Simulation summary

Task: estimate the r²SCAN result for stannite Cu2HgSnSe4 (space group I-42m).
Answer: bulk modulus 60 GPa

Task: estimate the GGA-PBE result for Tm3Mg (space group Fm-3m).
Answer: bulk modulus 41 GPa